Simulation summary

monoclinic ZrO2 [P21/c], Hf on Zr's site next to interstitial O, charge -1, spin 1/2, about C1 symmetry, nucleus: Hf with 7 O at 2.05 to 2.26 Å, part of the defect, 3.23 Å from the atom with the most spin by r2SCAN on HSE06 geometries (remark: this charge is never the stable one) => atomic spin population (Voronoi partitioning) -0.005 electrons
Al2O3 on GaN(0001), O atom (bonded to 3 Al at 1.84 to 1.95 Å; 2.7 Å from the defect's centre; 3.2 Å into the amorphous Al2O3 from the interface at the Ga face (0001) of GaN) at an O vacancy (charge +2; 1.1 Å into the amorphous Al2O3 from the interface at the Ga face (0001) of GaN) in a stack by r2SCAN ΔSCF on HSE06 geometries (remark: atoms' shifts narrowly missed their lab check; one small model of the interface; the glass has partly ordered; includes a wider rearrangement of the stack) => O 1s binding energy shift relative to the average inside the defect-free amorphous Al2O3 0.18 eV
the aqueous cleavage of the Si-Si bond of SiH(SiH3)2-SiH3 (a cluster model of silicon) by HF2⁻, 6 further explicit waters, etchant at 1 mol/L, an alternative to the lowest path found, associative path by PBE0-D3(BJ)/SMD//B3LYP-D4 (remark: this method missed its lab check) => ΔG‡ at 25 °C (maximum rise in G from the reactants or any prior minimum) 139.1 kJ/mol
layered hexagonal (held flat) ZnO with Li on 4.17% of the cation sites and compensating vacancies on 2.08% of the O sites, stress-free, one quasi-random Zn46Li2O47 cell by LDA (remark: not checked against measurements) => energy relative to the wurtzite phase 102.1 meV per formula unit
nitrogen diffusion along the coincidence-site-lattice interface between copper (111) and titanium-terminated TiN(111), coincidence-site match of 4:3 surface cells, θ = 30°, TiN strain -2.4%, -2.4% by r²SCAN (remark: this method missed its lab check; an idealized interface) => migration activation energy E_m of the N interstitial along [-101] 0.84 eV, migration activation energy E_m of the N interstitial along [1-21] 0.84 eV
silanol-terminated SiO2 (α-cristobalite, (101) face) with 4.9 single ≡Si–OH sites per nm², C atom (in C8H23N4Ta; bonded to 2 H and N) of the adsorbed product of the step O-Ta(NMe2)4* + H → O-Ta(NMe2)3(NMeCH2)* + H2 (earlier: Ta(NMe2)5 binds at O-H and loses NMe2 as HNMe2), coverage = 0.61/nm2 by HSE06 ΔSCF on r2SCAN+rVV10 geometries (remark: not checked against measurements; the product may have lower forms) => ΔBE(C 1s) referenced to C with 3 H neighbors and one N neighbor in gaseous Ta(NMe2)5 -0.80 eV
O-doped InN (P63mc, 2.78% of N sites substituted, 8.9×10²⁰ cm⁻³), periodic dopants in charge state q = 0, undoped lattice parameters from r2SCAN, w/o SOC by r²SCAN (remark: the same calculation in HSE06 missed its lab check) => electron optical mass parallel to c for the rigid-band host at equal carrier concentration 0.402 m_e, optical effective mass perpendicular to the c axis (undoped host, rigid bands, same electron concentration) 0.440 m_e
threefold-coordinated Ga with a dangling bond, bonded to two Sb and one O, near the interface of Al2O3 on the Ga-terminated GaSb(001) surface, 0.2 Å into the GaSb from interface 1, the upper cation-terminated (001) face of GaSb against Al2O3, total charge 0, reaction: Ga• + HF → Ga-F + H by r²SCAN (remark: one path at one site in one model; an end point may not be fully relaxed; not checked against measurements) => reaction energy from isolated reactants to isolated products 0.69 eV
RuAl [Pm-3m], substitutional niobium impurity at the ruthenium site by optB86b-vdW on r2SCAN geometries (remark: not checked against measurements) => dissolution energy of Nb with elemental bulk Nb and Ru as reference states 0.67 eV
gas-phase dissociative ionization e⁻ + Cu(OH)(iPr-amd) → Cu(OH)⁺ + iPr-amd + 2 e⁻, iPr-amd: N,N'-diisopropylacetamidinato by r2SCAN-D4//ωB97X-D3(BJ) (remark: not checked against measurements) => thermodynamic threshold energy at 0 K 12.21 eV
step MoOCl4* + SiI3* → MoOCl3* + SiClI3* on the Mo/Si-terminated (110) facet of tetragonal MoSi2 by r2SCAN+rVV10//rev-vdW-DF2 (remark: the same calculation in rev-vdW-DF2 missed its lab check; close to its periodic image, so may depend on the cell's size) => energy barrier measured from the isolated adsorbed reactants 0.95 eV
tetragonal SrTiO3 [I4/mcm], substitutional technetium impurity at the titanium site, μ_tot(q = +1) = 2 μB, μ_tot(q = 0) = 3 μB by r2SCAN + one-dimensional multiphonon theory with HSE06 coupling (remark: the carrier changes its orbital on the way; depends on the cell's size; may include a distortion of the host itself; from an extrapolated curve; such values missed their lab check badly, and real capture can be far faster) => σ_p (direct multiphonon, 300 K, q = 0) 2.3e-16 cm²
decomposition of SiH3Cl* to SiH2Cl* + H* over Ni/Si-terminated NiSi(111) in the presence of coadsorbed CO (8.6 nm⁻²), supercell area of 1.16 nm² by optB88-vdW//rev-vdW-DF2 (remark: the same calculation in rev-vdW-DF2 missed its lab check on clean surfaces' barriers; the surface itself rearranges; the layer rearranges into a higher form than its reference, and a lower one may exist) => activation energy of the reverse reaction from the separately adsorbed products 1.37 eV
CH3OH* → CH3* + OH* step on acac-precovered Ru(10-15) (1.8 acac nm⁻²), 1.69 nm² cell, acac: acetylacetonate by harmonic transition-state theory on RPBE//rev-vdW-DF2 (remark: the barrier may be too high, as the path starts above the reactants' lowest state) => log₁₀ of the forward rate constant k_f (s⁻¹) at 200 °C -6.4, log₁₀ of the forward rate constant k_f (s⁻¹) at 300 °C -3.0, log₁₀ of the forward rate constant k_f (s⁻¹) at 400 °C -0.6, log10 of the reverse rate constant in s⁻¹ at 300 °C, per site at unit coverages -11.8, log10 of the reactive sticking probability at 300 °C, assuming no blocking by the layer -15.7
In-Zn-O in the amorphous phase (In:Zn at. ratio 1:1), nearest metal to an H on metal at an O vacancy holding two H (charge +2) by HSE06 ΔSCF on r2SCAN geometries (remark: not checked against measurements; a learned potential made the glass; without the cell's charged background, about 0.2 eV higher per unit of positive charge; some sites include a lasting rearrangement of the glass) => mean In 3d core-level binding-energy shift over 4 In sites (relative to the In mean in the defect-free film) 0.24 eV, In 3d BE shift vs. the defect-free film's In mean (lowest of 4 In sites) -0.03 eV, In 3d BE shift vs. the defect-free film's In mean (highest of 4 sites occupied by In) 0.52 eV
hydroxylated α-Al2O3(0001) surface with 15.3 bridging OH groups per nm², band of the rock of CH3 bonded to N (mixed with the bend of OH bonded to two Al; the 2nd highest in wavenumber of 3 such; 2 modes per cell) at the reacting site before the step O-H* + O-SiMe2(NMe2)* → (O)2SiMe2* + HNMe2 (earlier: SiMe2(NMe2)2 binds at O-H and loses NMe2 as HNMe2), 1.4 nm² surface cell by GGA-PBEsol (remark: not checked against measurements; rough, from few k-points) => per-cell infrared absorption intensity summed over x and y in the surface plane 40 km/mol